Calculated properties

| Crystal | System | Theory | Remark | ¹¹⁵In quadrupole coupling C_Q (eQV_zz/h) [MHz] |
|---|---|---|---|---|
| amorphous InGaZnO4 of low density (5.53 g/cm³) | In atom (bonded to 6 O at 2.12 to 2.47 Å), defect-free, quenched sample 6 | LAK on r²SCAN geometries | such values missed their lab check, which had only other elements; a learned potential made the glass | 128 |